DFT results

With HSE, we obtain for orthorhombic ordered KCuSe0.25S0.75 in Imm2, No. 44 (+2.4% equibiaxial strain in (010), other strain components zero) a calculated energy band gap of 1.4 eV.
With SevenNet-l3i5 (machine-learned potential), we obtain for cubic SrZrF6 in Fm-3m, No. 225 an atomic volume of 22 A^3/atom.
Calculations on La4Ag3Zn in P4/mmm (at 4 GPa) with PET-OMAD-S (machine-learned potential) (remark: doubtful: it relaxed to a cell whose proportions differ from the given one's by over 8%) yield an atomic volume of 24 A^3/atom.
Calculations on cubic LiZrIrSn in F-43m, No. 216 with LDA yield a directionally averaged hole effective mass (harmonic mean) of 0.650 mₑ.
Calculations on trigonal Ta2VSiC4 in P3m1, No. 156 with OFR2 yield a DOS within ~0.2 eV of E_F of 0.530 states/eV per atom.
With SG4, we obtain for tetragonal Sc2AgGa in P4/mmm, No. 123 a DOS within ~0.2 eV of E_F of 0.927 states/eV per atom, a polycrystalline shear modulus in the Voigt-Reuss-Hill approximation of 39.64 GPa, an E_Hill of 103.6 GPa, a single-crystal elastic constant C11 of 162.4 GPa, a single-crystal elastic constant C12 of 30.11 GPa and a single-crystal elastic constant C13 of 75.81 GPa.
With r2SCAN+D3(BJ), we obtain for triclinic Mg2Zn3CdSe4Te2 in P1, No. 1 (remark: doubtful: it includes the strain energy of another functional's geometry) a ΔE_f of -0.9 eV/atom.
Calculations on tetragonal Ba2ZnAl7 in P-4m2, No. 115 with r²SCAN yield a ΔE_f of -0.3 eV/atom.
Calculations on trigonal Ba2MgH6 in P-3m1, No. 164 (same cell size and shape as Sr2MgH6) with DSH yield a calculated smallest valence-to-conduction band gap at the same k-point of 4.455 eV.
Calculations on CaPdN in P42/mmc with SevenNet-l3i5 (machine-learned potential) yield an atomic volume of 17 A^3/atom.
With r²SCAN, we obtain for trigonal SrTa2O6 in P-31m, No. 162 a ΔE_f of -3.3 eV/atom.
Calculations on SrVNiAs2 in I-4m2 with r²SCAN yield a bulk modulus K of 70 GPa.